Task: estimate the r2SCAN+rVV10 with HSE06 band edges result for orthorhombic strontium metatantalate (100) on a cubic gallium nitride (110) substrate.
Answer: valence band offset (SrTa2O6 relative to GaN) -2.07 eV and conduction band offset (SrTa2O6 relative to GaN) -0.27 eV

Q: What does r2SCAN+rVV10 with HSE06 band edges give for orthorhombic SrCaSi(100) on a tetragonal zinc fluoride (100) substrate?
A: The valence band offset (SrCaSi relative to ZnF2) is 5.73 eV and the conduction band offset (SrCaSi relative to ZnF2) is 0.42 eV.

Task: estimate the r2SCAN+rVV10 with dielectric-dependent hybrid r2SCAN band edges result for tetragonal copper indium diselenide (110) on a tetragonal AlGaAs2(112) [zincblende (110)] substrate, coincidence cell 2 (remark: not checked against measurements).
Answer: valence band offset (CuInSe2 relative to AlGaAs2) 0.05 eV and conduction band offset (CuInSe2 relative to AlGaAs2) -1.03 eV

Task: estimate the r2SCAN+rVV10 with HSE06 band edges result for cubic strontium titanate (100) on a tetragonal Sr2ZnN2(001) substrate.
Answer: valence band offset (SrTiO3 relative to Sr2ZnN2) -1.09 eV and conduction band offset (SrTiO3 relative to Sr2ZnN2) 0.62 eV

Q: What does r2SCAN+rVV10 with HSE06 band edges give for F-43m AlSb(110) on P-3m1 CaMg2Sb2(10-11)?
A: The valence band offset (AlSb relative to CaMg2Sb2) is -0.15 eV and the conduction band offset (AlSb relative to CaMg2Sb2) is 0.23 eV.

Q: What does r2SCAN+rVV10 with HSE06 band edges give for orthorhombic Sr3SiO(010) on an orthorhombic magnesium silicon nitride (010) substrate?
A: The valence band offset (Sr3SiO relative to MgSiN2) is 3.19 eV and the conduction band offset (Sr3SiO relative to MgSiN2) is -1.71 eV.

Q: What does r2SCAN+rVV10 with HSE06 band edges give for monoclinic aluminum niobate (20-1) on a trigonal silica(10-10) substrate?
A: The valence band offset (AlNbO4 relative to SiO2) is 1.85 eV and the conduction band offset (AlNbO4 relative to SiO2) is -0.90 eV.

Q: What does HSE06 give for cubic copper(I) iodide (110) on a tetragonal AlInAs2(100) [zincblende (110)] substrate (remark: not checked against measurements)?
A: The valence band offset (CuI relative to AlInAs2) is -0.20 eV and the conduction band offset (CuI relative to AlInAs2) is 0.93 eV.

Q: What does r2SCAN+rVV10 with HSE06 band edges give for rhombohedral sodium bifluoride (01-12) on an indium monoselenide (0001) (P6_3/mmc) substrate?
A: The valence band offset (NaHF2 relative to InSe) is -4.21 eV and the conduction band offset (NaHF2 relative to InSe) is 4.08 eV.

Q: What does HSE06 give for cubic copper(I) iodide (100) on a tetragonal InGaAs2(001) [zincblende (100)] substrate, coincidence cell 4 (remark: not checked against measurements)?
A: The valence band offset (CuI relative to InGaAs2) is 0.31 eV and the conduction band offset (CuI relative to InGaAs2) is 2.27 eV.

Task: estimate the r2SCAN+rVV10 with HSE06 band edges result for Fm-3m CaO(100) on Fm-3m GeTe(100).
Answer: valence band offset (CaO relative to GeTe) -1.45 eV and conduction band offset (CaO relative to GeTe) 3.58 eV

Task: estimate the r2SCAN+rVV10 with HSE06 band edges result for orthorhombic silicon disulfide (010) on a trigonal lanthanum oxyselenide (01-11) substrate.
Answer: valence band offset (SiS2 relative to La2O2Se) -2.14 eV and conduction band offset (SiS2 relative to La2O2Se) -1.53 eV

Q: What does r2SCAN+rVV10 with HSE06 band edges give for Pmc21 AlInN2(110) [wurtzite (10-10)] on Pnma Ca2GeO4(100)?
A: The valence band offset (AlInN2 relative to Ca2GeO4) is 1.99 eV and the conduction band offset (AlInN2 relative to Ca2GeO4) is -0.94 eV.

Q: What does r2SCAN+rVV10 with HSE06 band edges give for R-3m RbHoO2(0001) on Pmmm KAuO2(011) (remark: 4f levels left out)?
A: The valence band offset (RbHoO2 relative to KAuO2) is 1.59 eV and the conduction band offset (RbHoO2 relative to KAuO2) is 3.75 eV.

Task: estimate the r2SCAN+rVV10 with HSE06 band edges result for orthorhombic palladium diselenide (001) on a monoclinic neodymium disulfide (100) substrate (remark: 4f levels left out).
Answer: valence band offset (PdSe2 relative to NdS2) 0.66 eV

Q: What does r2SCAN+rVV10 with HSE06 band edges give for rhombohedral cadmium cyanamide (01-12) on a tetragonal tungsten trioxide (001) substrate?
A: The valence band offset (CdCN2 relative to WO3) is 1.77 eV and the conduction band offset (CdCN2 relative to WO3) is 3.70 eV.

Q: What does r2SCAN+rVV10 with HSE06 band edges give for Ia-3 Sc2O3(110) on P-4m2 AlInP2(112) [zincblende (110)]?
A: The valence band offset (Sc2O3 relative to AlInP2) is -2.07 eV and the conduction band offset (Sc2O3 relative to AlInP2) is 1.43 eV.

Task: estimate the HSE06 result for cubic indium phosphide (100) on a cubic copper(I) bromide (100) substrate, coincidence cell 2 (remark: not checked against measurements).
Answer: valence band offset (InP relative to CuBr) -0.58 eV and conduction band offset (InP relative to CuBr) -1.37 eV

Task: estimate the r2SCAN+rVV10 with HSE06 band edges result for orthorhombic barium zinc oxysulfide (010) on a cubic MgRh2O4(100) substrate.
Answer: valence band offset (BaZnOS relative to MgRh2O4) -0.01 eV and conduction band offset (BaZnOS relative to MgRh2O4) 0.25 eV

Q: What does r2SCAN+rVV10 with HSE06 band edges give for hexagonal silicon nitride (0001) on a trigonal calcium iodide (0001) substrate?
A: The valence band offset (Si3N4 relative to CaI2) is 1.64 eV and the conduction band offset (Si3N4 relative to CaI2) is 3.15 eV.

Q: What does r2SCAN+rVV10 with HSE06 band edges give for orthorhombic Bi2Al4O9(010) on a tetragonal InGaSb2(100) [zincblende (110)] substrate?
A: The valence band offset (Bi2Al4O9 relative to InGaSb2) is -2.84 eV and the conduction band offset (Bi2Al4O9 relative to InGaSb2) is 0.91 eV.

Q: What does r2SCAN+rVV10 with HSE06 band edges give for rhombohedral MgPdF6(01-12) on an orthorhombic InGaN2(010) [wurtzite (10-10)] substrate?
A: The valence band offset (MgPdF6 relative to InGaN2) is -2.35 eV and the conduction band offset (MgPdF6 relative to InGaN2) is 0.29 eV.

Task: estimate the r2SCAN+rVV10 with HSE06 band edges result for trigonal silicon nitride (10-10) on a cubic lead telluride (110) substrate.
Answer: valence band offset (Si3N4 relative to PbTe) -1.85 eV

Task: estimate the r2SCAN+rVV10 with dielectric-dependent hybrid r2SCAN band edges result for I-42d MgGeAs2(001) on F-43m InP(100) (remark: not checked against measurements).
Answer: valence band offset (MgGeAs2 relative to InP) 0.20 eV and conduction band offset (MgGeAs2 relative to InP) 0.35 eV